Simulation summary

Within optB88-vdW//rev-vdW-DF2, Cl transfer to the surface (NbCl5* → NbCl4* + Cl*) on the Si-terminated NbSi2(10-12) slab with a preadsorbed I layer of 5.2 atoms nm⁻² (1.53 nm² cell) (remark: the same calculation in rev-vdW-DF2 missed its lab check on clean surfaces' barriers; only an estimate, as no saddle converged; it binds differently on the clean surface) is found to have an energy of the transition state less that on the clean surface, both relative to the gas of 1.47 eV.
A C atom (bonded to N and 3 C) of intact adsorbed tBuNHNH2 on bare Cu(111) (coverage 1.14 per nm²) was studied in PBEsol ΔSCF on r²SCAN+rVV10 geometries (remark: not checked against measurements; the hole is probably overscreened in this small cell), where its core-level C 1s binding-energy shift (relative to C bonded to N and 3 C in gaseous tBuNHNH2, after adding the adsorbate-free surface's work function) equals 0.47 eV.
Within r2SCAN meta-GGA, an In atom (bonded to 5 O; 3.72 Å from the defect) at interstitial H (charge -1; as a hydroxyl; nearest metals Zn at 2.2 Å, In at 2.3 Å, In at 2.6 Å, In at 2.8 Å and In at 3.4 Å) in a-InZnO (In:Zn = 5:1) (remark: not checked against measurements; a learned potential made the glass; it may ionize in a larger cell; metals trap two of the electrons, and in HSE06 such forms are almost never as stable as charge +1; without the cell's charged background, about 0.2 eV higher per unit of positive charge; with the core hole its sign may differ) is found to have an initial-state In 1s binding-energy shift (relative to its element's mean in the defect-free film) of -0.21 eV and an initial-state In 1s binding-energy shift (relative to the same atom without the defect) of -0.22 eV.
a single Cu-for-Ni substitution 4.3 Å under the terminating Al plane of NiAl(100) was studied in BEEF-vdW on rescaled rev-vdW-DF2 geometries (remark: the same calculation in rev-vdW-DF2 missed its lab check on pure metals; the clean slab may be magnetic), where its substitution energy (Cu taken from solid Cu, Ni returned to ferromagnetic solid Ni) equals 0.91 eV.
Within r²SCAN on r²SCAN+rVV10 geometries, a C atom (bonded to 3 F, and to Ti of the surface) of intact adsorbed CF3 on clean (100) surface of TiN (coverage 0.86 per nm²) is found to have a Bader charge of C (ground state) of 1.31 e, a Bader charge of C (with the core hole, counting its charge) of 0.68 e and an adsorbate's gain of Bader electrons with the core hole (which overstates the charge transfer) of 0.72.
The band of the antisymmetric B-H stretch of BH2 bonded to Ge (one mode per cell) at the reacting site after the step BH3(g) → BH2* + H* (at two bonded surface atoms (bare Ge and bare Ge)) on otherwise hydrogen-covered germanium (110) face (1.4 nm² cell) was studied in rev-vdW-DF2 (remark: not checked against measurements; the product may have lower forms), where its infrared intensity (per cell, field normal to the surface) equals 3.1 km/mol.
Within DFT (PBEsol), TiO2 in the rutile structure with V on 1 of the Ti sites and N on 1 of the O sites in 16 formula units (lowest arrangement found, stress-free, space group Cm, the ideal rutile cell's axes a ≤ b) (remark: not checked against measurements; undoped rutile TiO2 comes out much too soft; includes local shifts around the defects) is found to have a mean polar displacement of Ti along a of 0.008 Å, a mean polar displacement of Ti along b of 0.008 Å and a mean polar displacement of Ti along c of 0.069 Å.
Pb substituting for Ag at the (111) coherent twin boundary in cubic Ag (#225) was studied in r²SCAN (VASP) (remark: this method missed its lab check), where its change in the fault energy per 1% of sites (estimated for a dilute random solution) equals -0.7 mJ/m².